Simulation summary

- Pd2MnAl (P4/mmm): r2SCAN meta-GGA resistivity × MFP, worst axis 34.8 ×10⁻¹⁶ Ω m²
- La8Ir3PdTe4 (R-3m): r2SCAN+rVV10 resistivity × MFP, worst axis 20.3 ×10⁻¹⁶ Ω m²
- Ga5Ge (Cmmm): r2SCAN meta-GGA resistivity × MFP, worst axis 7.00 ×10⁻¹⁶ Ω m²
- Al1 Ti1 Zr1 (P6₃/mmc): r2SCAN meta-GGA resistivity × MFP, worst axis 14.9 ×10⁻¹⁶ Ω m²